{"formula": "Cr2W2O9", "sg": "Fddd", "xc": "PBE+U", "cell volume per atom [Å^3/atom]": 13.7}